{"compound": "Y5ScFe2O2", "space_group": "Amm2", "method": "r2SCAN", "DOS within ~0.2 eV of EF [states/eV per atom]": 0.638, "spin polarization P close to the Fermi level [%]": -6.02, "maximum local spin moment [μ_B]": 2.072}
{"compound": "Mo4Ti3", "space_group": "I4/mmm, tetragonal", "method": "r2SCAN", "DOS within ~0.2 eV of EF [states/eV per atom]": 1.346}